CdSrAsI [R-3m], (0001) biaxial strain, ε = +2% by HSE06+D3(BJ) → computed band gap 1.35 eV
Hf4CB3 [Pm-3m] by r2SCAN → phonon-limited resistivity at 300 K 8.4 μΩ cm
Ta2MoZn [P4/mmm] by HSEsol → density of states within about 0.2 eV of the Fermi level 0.246 states/eV per atom
Al5CoY [P4/mmm] by r2SCAN → formation energy -0.46 eV per atom